Computed values

ordered FeGe0.5Si0.5 (P-6m2, No. 187), under biaxial strain of +3% in the (0001) plane, other dimensions fixed
functional: DFT (PBE)
net magnetic moment μ: 0.57 μB/atom
experiment: unstrained FeGe0.5Si0.5 (alloy, P213): saturation moment per atom 0.1 μB (polycrystal, spontaneous moment)

HfCoVSi2 (I-4m2, No. 119), at the lattice parameters of HfCoNiSi2
functional: DFT (PBEsol)
net magnetic moment μ: 0.33 μB/atom

IrCo3 (R-3m, No. 166)
functional: DFT (PBE)
net magnetic moment μ: 1.34 μB/atom

Mg4Ni5Ga6 (R3m, No. 160)
functional: DFT (PBE)
net magnetic moment μ: 0.00 μB/atom

SnNiF4 (C2/c, No. 15)
functional: PBE+U
net magnetic moment μ: 0.00 μB/atom

ordered Hf0.5Zr0.5CrN2 (Pmm2, No. 25)
functional: DFT (PBEsol)
net magnetic moment μ: 0.42 μB/atom

SrCaFeNbO6 (F-43m, No. 216), pressurized to 20 GPa
functional: DFT (PBE)
remark: doubtful
net magnetic moment μ: 0.10 μB/atom

Pd2Ni5 (Immm, No. 71), at the lattice parameters of Fe2Ni5
functional: optB88-vdW
net magnetic moment μ: 0.54 μB/atom

CdI2-type MnI2
functional: DFT (r2SCAN)
remark: not the ground state
net magnetic moment μ: 1.67 μB/atom

CeRhCd2In3 (P-4m2)
functional: DFT (PBE)
net magnetic moment μ: 0.09 μB/atom

BaSrNiWO6 (F-43m, No. 216), uniaxially strained by +1.6% along [001]
functional: DFT (PBE)
net magnetic moment μ: 0.20 μB/atom

NbCo2 (P-3m1, No. 164)
functional: LAK
net magnetic moment μ: 1.11 μB/atom

NiZnO2 (P1, No. 1)
functional: DFT (PBE)
net magnetic moment μ: 0.00 μB/atom

VF2 (P42/mnm), +1% biaxial strain in the (001) plane, other dimensions held
functional: mBJ
net magnetic moment μ: 1.00 μB/atom

orthorhombic perovskite LaMnO3
functional: DFT (r2SCAN)
net magnetic moment μ: 0.80 μB/atom

AgCoNbO4 (P4322, No. 95)
functional: DFT (r2SCAN)
net magnetic moment μ: 0.00 μB/atom